formula, symmetry, method, remark, magnetization M [μB/atom]
AlSbO4, Cmmm, r2SCAN, -, 0.00
BaSrCaF6, P3m1, r2SCAN, -, 0.00
ordered Pb3I1.5Br5.5, "C2/m, monoclinic", r2SCAN+rVV10, -, 0.00
Al3AsLi2O8, "R-3m, rhombohedral", r2SCAN, -, 0.00
WTeSe, C2/m, optB86b-vdW, -, 0.00
IRhTe, "P-3m1, trigonal", r2SCAN+rVV10, -, 0.00
Ir2OsRu, "R3m, rhombohedral", r2SCAN, -, 0.00
Ir2La, "Fd-3m, cubic", r2SCAN, -, 0.00
MgTiW3N6, P-31m, HSE06, -, 0.00
AlGe2Rb2Sc, "P-4m2, tetragonal", r2SCAN, -, 0.00
fluoroperovskite caesium calcium fluoride, -, r2SCAN, -, 0.00
Chevrel-phase Mo6Se8Sn, -, r2SCAN, -, 0.00
Al5C5Y2, "P-6m2, hexagonal", PBEsol, -, 0.00
Na3ErCl6, P-3c1, r2SCAN+rVV10, 4f moments left out, 0.00
Cu2S2Sc, "P-3m1, trigonal", r2SCAN+rVV10, -, 0.00
Al6LaTh, "P-6m2, hexagonal", r2SCAN, -, 0.00